First-principles data

compound, symmetry, system, functional, remark, minimum bond angle at the Ga core [degrees], largest bond angle in the Ga core [degrees]
GaSb, "F-43m, #216", "30-degree Shockley partial, Burgers vector 1/6⟨112⟩, line along ⟨110⟩, glide plane (111), core structure: Ga core: glide set, with its core atoms paired along the line; Sb core: glide set, unreconstructed, dipole array with cores 21 Å apart", DFT (r2SCAN), "not checked against measurements; the cell has little or no gap, so it may not be converged", 87, 130